Computed values

Task: estimate the r²SCAN molecular dynamics result for one impact of a neutral 50 eV Xe atom on pristine Si(100) in the p(2×2) asymmetric-dimer structure (incident along the normal, on a line that passes 1.79 Å from Si at the top and 0.84 Å from Si 1.4 Å below the top, slab at 0 K, depths below the host's highest atom, negative above it) (remark: one trajectory, not a mean).
Answer: net potential-energy increase ΔE<sub>p</sub> after 1.3 fs -0.01 eV, net potential-energy increase ΔE<sub>p</sub> after 8.9 fs 0.07 eV, net potential-energy increase ΔE<sub>p</sub> after 16.5 fs 0.45 eV, net potential-energy increase ΔE<sub>p</sub> after 24.1 fs 1.58 eV, net potential-energy increase ΔE<sub>p</sub> after 31.9 fs 3.94 eV and net potential-energy increase ΔE<sub>p</sub> after 40.1 fs 7.51 eV